fluorinated monoclinic HfO2(-111), with 18.3 F per nm², reaction HfCl2* + F* + HCl(g) → HfCl3* + HF(g) at a top Hf atom (originally bonded to 6 F; already out on the surface, 6.3 Å from its lattice site), in a rebuilt form of the surface, 1.31 nm² cell by ωB97M-V//r2SCAN+rVV10 (remark: not checked against measurements; the surface has many rebuilt forms, and lower ones may exist; the surface is metastable, as it has a lower form) → reaction energy of the ligand's uptake 0.24 eV
MgO [Fm-3m, no. 225], Re(Mg), energetically preferred configuration in each charge state by HSE06 (remark: the supercell may bias an open shell's anisotropy; not checked against measurements) → lowest principal value of the elastic dipole tensor for q = +1, EF = E_VBM (positive = expansive) 2.5 eV, second-largest principal value of the elastic dipole tensor Pij at q = +1 with the Fermi level at the valence band edge (positive sign for expansion) 4.2 eV, largest eigenvalue of the defect force-dipole tensor at charge +1, with the Fermi level at the valence band edge (positive when the defect expands the lattice) 4.2 eV
pseudomorphic Si0.75Ge0.25/Si(001), Si atom (bonded to 3 Si at 2.35 to 2.50 Å; 2.0 Å from the defect's centre; 7.6 Å into the Si0.75Ge0.25 from the other interface) at a Si vacancy (charge -1; spin moment 1 μB; 7.6 Å into the Si0.75Ge0.25 from the interface) in a stack by PBEsol ΔSCF on HSE06 geometries (remark: atoms' shifts narrowly missed their lab check; one small model of the interface; the mean of any spin-split line; includes a move of the unpaired electrons, which photoemission may not show; the frozen core made Si's shifts 12% too large in test molecules) → ΔBE (Si 2p, same atom, with defect minus without) -0.29 eV
alpha-quartz SiO2, Ga(Si)-As(Si), -1 charge state, S = 1/2, symmetry close to C1 by r2SCAN on HSE06 geometries (remark: this charge is never the stable one) → total spin-up minus spin-down population of the As atoms 0.37 electrons, total spin-up minus spin-down population of the Ga atoms 0.01 electrons, total spin-up minus spin-down population of the O atoms 0.61 electrons, total spin-up minus spin-down population of the Si atoms 0.01 electrons
zincblende Si0.5Ge0.5 [F-43m, no. 216], Nb(Si), an ordered alloy, charge -1, spin 1, about Td symmetry, nucleus: Si with 4 Ge at 2.39 to 2.40 Å, 7.87 Å from the atom with the most spin, mean of 12 alike by PBEsol on HSE06 geometries (remark: the isotropic part lacks core polarization) → ²⁹Si Fermi contact term -1.86 MHz, anisotropic HF interaction constant b for ²⁹Si (defined by A∥ = a + 2b) 0.09 MHz
TaN(100) (cubic, clean, distorted), C atom (bonded to N and 2 C; one of 2 alike) of intact adsorbed benzotriazole, adsorbed at a surface density of 0.65 × 10¹⁴ per cm² by PBEsol ΔSCF on r2SCAN+rVV10 geometries (remark: its lab check passed, but had no case like this; the thin slab distorts; the surface is metastable, as it has a lower form; the slab is probably too thin, so it may be 0.4 eV off) → BE(C 1s) relative to the Fermi edge with single-line experimental calibration 285.82 eV
Al–O bond cleavage in the aluminum silicate cluster model Al(OH)2(H2O)–OSi(OH)3 by HF with H3O⁺ in aqueous solution, with 3 extra waters treated explicitly, 1 mol L⁻¹ preassembled etchant, metal first coordinates the incoming group by PBE0-D3(BJ)/SMD//B3LYP-D4 (remark: this method missed its lab check; the change with temperature is unreliable; the metal has fewer neighbors than in many solids, so may react far more easily than its film; the metal may hold too few waters; ωB97M-V's barriers on metals are below measured ones; forms with a further bridge, which can be much lower, were left out) → log10 of the per-bond transition state theory rate in s⁻¹ at 80 °C with 1 M preformed etchant complex 3.6
a shorted capacitor of tetragonal (P4mm) BaTiO3 (001) between Pt(001) electrodes, 17 cation planes thick, ending in BaO, at -3% biaxial strain, fcc Pt strained to fit the film, abrupt single-domain model by TASK on r2SCAN+rVV10 geometries (remark: the same calculation in HSE06 missed its lab check) → electron barrier height for polarization directed away from the interface 0.67 eV, electron barrier height for polarization directed toward the interface 0.96 eV, hole Schottky barrier height with polarization pointing away from the interface 2.05 eV, Schottky barrier for holes ΦBp (P toward the contact) 1.76 eV
Ir(111) + 1/4 ML O (fcc hollows, 2×2), band of the bend of CH bonded to two C and Ru (the 6th highest in wavenumber of 6 such; 3 modes per cell) at the reacting site after the step Ru(EtCp)2 → C14H17Ru* + H* (Ru(EtCp)2 dissociates at a C-H bond of an ethyl's CH3), cell area 1.0 nm² by r2SCAN+rVV10 (remark: not checked against measurements; the product may have lower forms) → integrated IR absorption intensity per cell, polarised along the surface normal 1.7 km/mol
4H-SiC, F(i)-Va(Si), at the k site of Si, total magnetic moment 2 μ_B for q = -1 and 1 μ_B for q = -2 by DD-r2SCAN + one-dimensional multiphonon theory with HSE06 coupling (remark: the spin is unsure; from an extrapolated curve; such values missed their lab check badly, and real capture can be far faster) → σn (direct multiphonon, 300 K, q = -1) 1.8e-18 cm²
PdSi [Pnma, no. 62], freestanding 1.38 nm thick membrane with (010) surface orientation, made, conduction along [100] at 300 K, 8 atomic planes thick by PBEsol on rescaled r2SCAN geometries (remark: not checked against measurements) → ballistic-limit G/W (chemical potential shift Δμ = -0.2 eV) 7.63 G₀/nm, ballistic-limit G/W (chemical potential shift Δμ = -0.1 eV) 8.34 G₀/nm, ballistic-limit G/W (chemical potential shift Δμ = +0.1 eV) 8.53 G₀/nm, ballistic-limit G/W (chemical potential shift Δμ = +0.2 eV) 9.28 G₀/nm
zincblende ZnSe, Au(Zn), spin magnetic moments of 1 and 0 μB in charge states 0 and -1, respectively by HSE06 (remark: such energies were too low in their lab check) → vertical luminescence energy for conduction-band electron capture, initial defect charge 0 1.49 eV, vertical optical transition energy for electron ionization at q = -1 1.92 eV, vertical emission energy for recombination of a valence band hole with the defect in charge state -1 0.50 eV, vertical valence-band-to-defect transition energy, initial charge 0 0.93 eV
sinoite (Si2N2O), diffusion of interstitial Co, path: the lowest for long-range travel along one line, charge 0 by HSE06 (remark: a rival form or path lies close; not checked against measurements) → migration volume (positive if pressure raises the barrier) 1.1 Å3
amorphous In-Ga-Zn oxide (In:Ga:Zn = 1:4:1), Ga atom (bonded to 5 O; 2.37 Å from the defect) at interstitial H (charge -1; as a hydroxyl; nearest metals Ga at 2.4 Å, Zn at 2.5 Å, Ga at 2.8 Å, In at 2.8 Å and Zn at 3.0 Å) by HSE06 on r2SCAN geometries (remark: such values missed their lab check; a learned potential made the glass; metals trap two of the electrons, and in HSE06 such forms are almost never as stable as charge +1) → gallium-71 quadrupolar coupling C_Q 15.7 MHz
(Be, Hf)-codoped w-GaN with Be on 4.17% and Hf on 4.17% of cation sites, zero external stress, random alloy modelled by one Ga44Be2Hf2N48 SQS, no domain walls by LDA (remark: not checked against measurements) → piezoelectric constant e33 0.87 C/m², piezoelectric constant e31 -0.45 C/m², piezoelectric constant e15 -0.30 C/m², substrate-clamped piezoelectric coefficient (e31,f) -0.69 C/m²
reaction cyclo[CCHCHCHCH]* → cyclo[CCCHCHCH]* + H* on Si/Ti-terminated C54-TiSi2(131) (axes a < b < c) by r2SCAN+rVV10//rev-vdW-DF2 (remark: not checked against measurements) → reaction energy relative to isolated adsorbed species, without coadsorbate interactions 0.01 eV